Task: estimate the DFT-r2SCAN result for Sc7Pd3H8 (space group P4/mmm).
Answer: average volume per atom 11.9 A^3/atom

Task: estimate the DFT-r2SCAN result for rhombohedral Mn₂BeC (space group R3̄m).
Answer: average volume per atom 10.1 A^3/atom

Task: estimate the DFT-r2SCAN result for triclinic Ti₂Nb₃C (space group P1̄).
Answer: average volume per atom 15.6 A^3/atom

Task: estimate the DFT-r2SCAN result for tetragonal AgInGe₂As₄ (space group I4̄).
Answer: average volume per atom 24.9 A^3/atom